Calculations on one Na atom on free-standing pristine monolayer h-BN, at 2% biaxial tension (where it lands) with r2SCAN+rVV10 yield a Bader charge of Na of 0.11 e, a Hirshfeld magnetic moment of Na of 0.83 Bohr magnetons, a net spin magnetization of 1 Bohr magnetons, a shortest Na-B distance of 3.85 angstrom and a shortest Na-N distance of 3.86 angstrom.